{"formula": "uncovered W(110) vs. NH2/NH-terminated amorphous Si3N4 (4.3 and 4.3 per nm² respectively)", "case": "initial uptake of HfCl4 after the inhibitor (dimethylamino)trimethylsilane (100 Pa; a full layer wherever it stays), precursor gas at 10 Pa", "xc": "transition-state theory on rev-vdW-DF2//r2SCAN+rVV10 (no better than guessing on published processes)", "remark": "this method missed its lab check on sticking probabilities; first steps on ideal surfaces, not a film's selectivity; one patch of a glass that a learned potential made; the slab has a lower form; this approach missed its lab check on selectivity; uptake on Si3N4 may be too high; uptake on W(110) is rough", "log10 of the uptake rate on W(110) over that on Si3N4 (150 °C)": -7.6, "log10 of the uptake rate on W(110) over that on Si3N4 (250 °C)": -7.0, "log10 of the uptake rate on W(110) over that on Si3N4 (350 °C)": -7.2}